elementary step MoOCl4* → MoOCl3* + Cl* on O-covered Mo(321) with 10.8 preadsorbed O atoms per nm², 1.11 nm² surface supercell
functional: harmonic transition-state theory on optB88-vdW//rev-vdW-DF2
remark: the same calculation in rev-vdW-DF2 missed its lab check on clean surfaces' barriers; the layer rearranges into a higher form than its reference, and a lower one may exist; it may split as it lands; the barrier may be too high, as the path starts above the reactants' lowest state; may be too fast, as any rise to the separated fragments isn't counted
log10(k1/s⁻¹), forward step, T = 200 °C: 3.4
log10(k1/s⁻¹), forward step, T = 300 °C: 5.1
log10(k1/s⁻¹), forward step, T = 400 °C: 6.2

the reaction PH3* → PH2* + H* on Ni/Si-terminated NiSi(111)
functional: harmonic transition-state theory on optB88-vdW//rev-vdW-DF2
remark: the same calculation in rev-vdW-DF2 missed its lab check on barriers
log10(k1/s⁻¹), forward step, T = 200 °C: 9.1
log10(k1/s⁻¹), forward step, T = 300 °C: 9.7
log10(k1/s⁻¹), forward step, T = 400 °C: 10.1
common logarithm of the rate constant of the back reaction in s⁻¹ per site, at 300 °C and unit coverages: 2.4
log10 of the probability of reaction per surface impingement from the gas at 300 °C: -0.3

the reaction CCCC* → CCC* + C* on Rh(111)
functional: harmonic transition-state theory on optB88-vdW//rev-vdW-DF2
remark: the same calculation in rev-vdW-DF2 missed its lab check on barriers
log10(k1/s⁻¹), forward step, T = 200 °C: -0.4
log10(k1/s⁻¹), forward step, T = 300 °C: 1.9
log10(k1/s⁻¹), forward step, T = 400 °C: 3.5
common logarithm of the rate constant of the back reaction in s⁻¹ per site, at 300 °C and unit coverages: -0.1

SiICH3* dissociation to CH3* + SiI* on Mo3Si(110)-Si
functional: harmonic transition-state theory on optB88-vdW//rev-vdW-DF2
remark: the same calculation in rev-vdW-DF2 missed its lab check on barriers
log10(k1/s⁻¹), forward step, T = 200 °C: -2.2
log10(k1/s⁻¹), forward step, T = 300 °C: 0.4
log10(k1/s⁻¹), forward step, T = 400 °C: 2.2
common logarithm of the rate constant of the back reaction in s⁻¹ per site, at 300 °C and unit coverages: 3.3

the reaction C2H6* → 2 CH3* on Si-terminated tetragonal MoSi2(112)
functional: harmonic transition-state theory on rev-vdW-DF2
remark: this method missed its lab check on barriers
log10(k1/s⁻¹), forward step, T = 200 °C: -9.3
log10(k1/s⁻¹), forward step, T = 300 °C: -5.4
log10(k1/s⁻¹), forward step, T = 400 °C: -2.7
common logarithm of the rate constant of the back reaction in s⁻¹ per site, at 300 °C and unit coverages: -15.5
log10 of the probability of reaction per surface impingement from the gas at 300 °C: -17.5

ligand dissociation (Al(CH3CH(CH2)CH3)3Cl* → Al(CH3CH(CH2)CH3)2Cl* + CH3CH(CH2)CH3*) on the Al/Co termination of CoAl(110)
functional: harmonic transition-state theory on RPBE//rev-vdW-DF2
remark: an earlier saddle may be higher
log10(k1/s⁻¹), forward step, T = 200 °C: 10.9
log10(k1/s⁻¹), forward step, T = 300 °C: 11.3
log10(k1/s⁻¹), forward step, T = 400 °C: 11.5
common logarithm of the rate constant of the back reaction in s⁻¹ per site, at 300 °C and unit coverages: 1.9

reaction Al(hfac)* → Al* + hfac* on Ru(0001), hfac: hexafluoroacetylacetonate
functional: harmonic transition-state theory on r2SCAN+rVV10//rev-vdW-DF2
remark: the same calculation in rev-vdW-DF2 missed its lab check on barriers
log10(k1/s⁻¹), forward step, T = 200 °C: -3.3
log10(k1/s⁻¹), forward step, T = 300 °C: -0.4
log10(k1/s⁻¹), forward step, T = 400 °C: 1.7
common logarithm of the rate constant of the back reaction in s⁻¹ per site, at 300 °C and unit coverages: 9.0

reaction acac* → CH3C(O)CHC(CH2)O* + H* on Al-terminated θ-CuAl2(001), acac: acetylacetonate
functional: harmonic transition-state theory on rev-vdW-DF2
remark: this method missed its lab check on barriers; the surface itself rearranges
log10(k1/s⁻¹), forward step, T = 200 °C: 2.3
log10(k1/s⁻¹), forward step, T = 300 °C: 4.1
log10(k1/s⁻¹), forward step, T = 400 °C: 5.3
common logarithm of the rate constant of the back reaction in s⁻¹ per site, at 300 °C and unit coverages: 3.1